First-principles data

TiN(100) (bare) versus OH-terminated a-SiO2 at 4.1 per nm², initial uptake of (benzene)(1,3-cyclohexadiene)ruthenium after the inhibitor bis(dimethylamino)dimethylsilane (100 Pa; a layer with a one-molecule gap in each cell wherever it stays), precursor at 10 Pa | transition-state theory on rev-vdW-DF2//r²SCAN+rVV10 (no better than guessing on published processes) (remark: this method missed its lab check on sticking probabilities; first steps on ideal surfaces, not a film's selectivity; one patch of a glass that a learned potential made; the limits are for a further step that takes 1 s or no time; the slab has a lower form; this approach missed its lab check on selectivity; uptake on SiO2 is rough; uptake on TiN(100) is rough) | lower limit of log10 of the uptake rate on TiN(100) over that on SiO2 at 250 °C 17.7 | upper bound of the log10 uptake-rate ratio of TiN(100) to SiO2 at 250 °C 19.2